DFT results

crystal; symmetry; case; theory; r_min(As–Zn), charge state q = +1 [angstrom]; r_min(As–Zn), charge state q = -1 [angstrom]
MgZn3Se4; P-43m; interstitial As, an ordered alloy; HSE06 hybrid DFT; 2.35; 2.36